DFT results

crystal & space group & case & measured & method & result \\
\hline
LiTlPbCl6 & P-31c & - & - & r2SCAN+rVV10 & electrons per atom (filled shells, Tl 6s) 1.0; band centre from the valence band top (filled shells, Tl 6s) -6.13 eV; electrons per atom (filled shells, Tl 6p) 1.3; electrons per atom (filled shells, Pb 6s) 2.0; band centre from the valence band top (filled shells, Pb 6s) -5.86 eV; electrons per atom (filled shells, Pb 6p) 1.2 \\
PtRhO4 & I41md & - & - & r2SCAN & states at the Fermi level 0.37 per eV per atom \\
Y8SbAs3Te4 & R-3m & - & - & r2SCAN+rVV10 & mean Bader charge (Y) 1.72 e; mean Bader charge (Sb) -1.88 e; mean Bader charge (As) -2.02 e; mean Bader charge (Te) -1.46 e \\
AgSnTeO6 & C2/c & - & - & HSE06 & computed band gap 1.89 eV \\
monoclinic Li2ZrF6 & P2_1/c & - & - & r2SCAN & elastic constant (C11) 139 GPa; elastic constant (C12) 53.2 GPa; elastic constant (C13) 46.5 GPa; elastic constant (C22) 98.9 GPa; elastic constant (C23) 29.4 GPa; elastic constant (C33) 115 GPa \\
Na3Er2SbTe6 & C2/m & - & - & r2SCAN+rVV10 & distance to the next valence band 0.17 eV \\
Eu5O4(SeO3)2I3 & C2/m & 151Eu Mössbauer parameters & - & r2SCAN & mean isomer shift against EuF3 -0.5 mm/s \\
Ba3Np2O7 & I4/mmm & - & - & r2SCAN & electron mass (in the ab plane) 1.6 m_e; electron mass (along c) 13 m_e \\
ZrMn10Si2 & P2_1 & - & - & r2SCAN & states at the Fermi level per eV per atom of its element (Zr 4d) 0.77; states at the Fermi level per eV per atom of its element (Mn 3d) 0.61; states at the Fermi level per eV per atom of its element (Si 3p) 0.14 \\
YVO4 & I41/amd & - & band gap = 3.8 eV & r2SCAN & r2SCAN gap without the coupling 3.34 eV \\
DySI & Pmmn & - & - & r2SCAN+rVV10 shifted to the HSE06 gap & refractive index at long wavelengths 2.18; electronic permittivity 4.75; refractive index at 589 nm 2.29; birefringence at long wavelengths 0.095; birefringence at 589 nm 0.121; Abbe number 15 \\
NpSe2Cl2 & C2/m & - & - & r2SCAN+rVV10 & elastic constant (C11) 39.0 GPa; elastic constant (C12) 19.9 GPa; elastic constant (C13) 8.3 GPa; elastic constant (C22) 46.9 GPa; elastic constant (C23) 11.8 GPa; elastic constant (C33) 25.5 GPa \\
β-CoO2H & - & - & - & r2SCAN+U & mean Bader charge (Co) 1.53 e; mean Bader charge (O) -1.09 e; mean Bader charge (H) 0.65 e \\
Mg3RhPd2Ga3 & P-62m & - & - & r2SCAN & plasma frequency 4.99 eV; rms Fermi velocity 6.56 ×10⁵ m/s; resistivity times mean free path 14.1 ×10⁻¹⁶ Ω m²; lowest plasma frequency 4.63 eV; highest plasma frequency 5.16 eV; resistivity times mean free path along best axis 13.9 ×10⁻¹⁶ Ω m² \\
CrFe3Rh6 & P21/m & - & - & r2SCAN & resistivity times mean free path along worst axis 24.6 ×10⁻¹⁶ Ω m²; spin polarisation of current 2 % \\
Ca2IrPdSn4 & Amm2 & - & - & r2SCAN & elastic constant (C44) 31.6 GPa; elastic constant (C55) 32.7 GPa; elastic constant (C66) 63.0 GPa \\
Cu2HgSiTe3S & Cm & - & - & r2SCAN+rVV10 shifted to the HSE06 gap & computed onset above band gap 0.20 eV; onset of direct absorption at 10 per μm 1.95 eV; direct absorption at 589 nm 15 per μm; efficiency of an ideal solar cell 0.5 μm thick by direct absorption 22.8 % \\
ScHfAu6 & C2/m & - & - & r2SCAN & reflectance (450 nm) 40 %; reflectance (550 nm) 44 %; reflectance (633 nm) 54 %; reflectance (650 nm) 56 % \\
LiCeBrCl4 & C2/m & - & - & HSE06 & computed least direct gap 1.60 eV; computed band gap with spin-orbit coupling 1.47 eV; computed least direct gap with spin-orbit coupling 1.47 eV \\
ordered In0.2Ga0.8 & Fmmm & - & - & r2SCAN & colour CIELAB (L*) 97; colour CIELAB (a*) 0.00; colour CIELAB (b*) 0.00; colour CIELAB (C*) 0.00 \\
C14H15NO5S & Cc & - & - & r2SCAN+rVV10 shifted to the HSE06 gap & refractive index at 589 nm (at 23° from c) 1.58; refractive index at 589 nm (along b) 1.86; refractive index at 589 nm (at 63° from a) 2.08 \\
Na4Ca2SnP4 & Cc & - & - & HSE06 & computed band gap 1.56 eV \\
ordered In1.5Ga0.5Br3 & Cmc2_1 & - & - & r2SCAN+rVV10 & mean Bader charge (In) 0.73 e; mean Bader charge (Ga) 1.39 e; mean Bader charge (Br) -0.60 e \\
Ce4B4I5 & C2/m & - & - & r2SCAN+rVV10 & largest spin moment within a sphere 0.99 μB \\